DFT results

| formula | space group | system | functional | remark | result |
|---|---|---|---|---|---|
| Pd8Rh | #139 | (100) facet, 8.2 Å slab | PET-OMat-S (machine-learned potential) | - | surface energy 1.54 J/m² |
| MoO4Pb | #109 | - | HSE06 | - | calculated band gap 2.03 eV |
| SrTa2O6 | C2/m | - | r2SCAN | - | bulk modulus 102 GPa |
| ordered Cd0.75Zn0.25S | #160 | - | LDA | - | calculated widest gap near the Fermi level 0.871 eV; calculated gap between filled and empty levels 0.871 eV |
| Ba2SrZn | #99 | (110) facet, 11.4 Å slab | r2SCAN | - | work function 2.41 eV |
| SrRuGe3 | P63/mmc | (11-20) surface, 9.2 Å film | PBEsol | - | density of states within about 0.4 eV of the Fermi level 0.581 states/eV per atom |
| BaSn2Ge2 | I4/mmm | neutral C interstitial, 25-atom cell | r2SCAN | - | largest shift of a host atom 0.434 Å |
| Mn3Si2V3 | #224 | - | r2SCAN-L | doubtful | calculated band gap 0.00 eV |